First-principles data

When Co2AlSi2 (space group P-3m1, No. 164) (under biaxial strain of -3% in the (0001) plane, other dimensions fixed) is calculated with HSE, the mean density of states in a window of roughly ±0.2 eV centred on E_F is 0.188 states/eV per atom.

When Pd2Al (space group P6_3/mmc, No. 194) is calculated with LDA, the mean density of states in a window of roughly ±0.2 eV centred on E_F is 0.282 states/eV per atom.